Simulation summary

crystal  space group  system  functional  result
tetragonal Br8HfTh  I-4m2, no. 119  -  PBEsol  elastic constant C$_{13}$ 18.47 GPa; elastic constant C$_{33}$ 42.17 GPa; elastic constant C$_{44}$ 14.45 GPa; ν$_{VRH}$ 0.272; v$_L$ (polycrystal) 3.268 km s⁻¹; polycrystalline shear wave velocity 1.828 km s⁻¹
trigonal AlGa$_2$P$_3$  P3m1, No. 156  +2% biaxial strain in the (0001) plane, other dimensions held  r2SCAN0  calculated electronic band gap 3.08 eV